formula  symmetry  functional  volume [Å³ per atom]
YAg3  I4/mmm  r²SCAN  20.1
Tl<sub>2</sub>WO<sub>4</sub>  No. 2  r²SCAN+rVV10  18.6